{"formula": "B1 Fe1 Ni1", "sg": "Fmmm", "xc": "DFT-PBE", "computed band gap [eV]": 0.00}
{"formula": "Ge1 O4 Ti1", "sg": "P312", "xc": "PBE0", "computed band gap [eV]": 6.44}